BaRh2Si2 [P2_1/c, #14], neutral vacancy on the silicon sublattice, site 4e at 0.44 0.65 0.68, Si-rich by r²SCAN => formation energy before geometry optimization 3.41 eV, change in total magnetization 0.0 μ_B
Fe6Ga5 [C2/m], neutral Ga vacancy, site 4i at 0.12 0 0.47, Ga-rich by r²SCAN => formation energy before geometry optimization 1.75 eV, change in total magnetization 0.9 μ_B
Mn2Ga5 [P4/mbm, #127], neutral vacancy on the gallium sublattice, site 2c at 0 0.5 0.5, Ga-rich by r²SCAN => formation energy before geometry optimization 1.21 eV, change in total magnetization -0.1 μ_B
CuGa3P2Se2 [P-4m2], neutral P vacancy, P-rich by r²SCAN => formation energy before geometry optimization 4.12 eV
PdAl [P2_13, #198], neutral vacancy on the palladium sublattice, Pd-rich by r²SCAN => formation energy before geometry optimization 2.53 eV, change in total magnetization 0.0 μ_B
NiV2S4 [C2/m], neutral S vacancy, site 4i at 0.37 0 0.02, S-rich by r²SCAN => formation energy before geometry optimization 2.85 eV, change in total magnetization 2 μ_B
luzonite-type InGa3As4, neutral vacancy on the arsenic sublattice, As-rich by r2SCAN+rVV10 => formation energy before geometry optimization 3.72 eV
La6BO6N3 [Cmcm], neutral O vacancy, site 8f at 0 0.12 0.61, O-rich by r²SCAN => formation energy before geometry optimization 6.38 eV